Simulation summary

Rb₃VO(CO₃)(O₂)₂ (#8) by r2SCAN → thin-film piezo coefficient e31f (max.) 0.26 C/m², largest energy harvesting figure of merit e31,f²/ε 1.2 GPa
Pb3Mg3(TeO6)(PO4)2 (P321) by r2SCAN → thin-film piezo coefficient e31f (max.) 1.44 C/m², largest energy harvesting figure of merit e31,f²/ε 8.8 GPa
Bi6TiV2O16 (C2) by r2SCAN → thin-film piezo coefficient e31f (max.) 1.10 C/m², largest energy harvesting figure of merit e31,f²/ε 3.0 GPa
C₈H₈Cl₂CoN₄ (#98) by r2SCAN+rVV10 and HSE06 → thin-film piezo coefficient e31f (max.) 0.04 C/m², largest energy harvesting figure of merit e31,f²/ε 0.04 GPa
K₃La(AsO₄)₂ (#4) by r2SCAN → thin-film piezo coefficient e31f (max.) 0.28 C/m², largest energy harvesting figure of merit e31,f²/ε 0.7 GPa
Sr₂BiGaS₅ (#36) by r2SCAN+rVV10 and r2SCAN → thin-film piezo coefficient e31f (max.) 0.43 C/m², largest energy harvesting figure of merit e31,f²/ε 1.3 GPa
Se (#20) by r2SCAN+rVV10 and r2SCAN → thin-film piezo coefficient e31f (max.) 0.33 C/m², largest energy harvesting figure of merit e31,f²/ε 1.4 GPa
AgScSeS (R3m) by r2SCAN → thin-film piezo coefficient e31f (max.) 0.61 C/m², largest energy harvesting figure of merit e31,f²/ε 2.1 GPa
Ag₂SiS₃ (#9) by r2SCAN → thin-film piezo coefficient e31f (max.) 0.56 C/m², largest energy harvesting figure of merit e31,f²/ε 3.7 GPa
Ag₂HgSiSe₃S (#8) by r2SCAN+rVV10 and r2SCAN → thin-film piezo coefficient e31f (max.) 1.06 C/m², largest energy harvesting figure of merit e31,f²/ε 9.1 GPa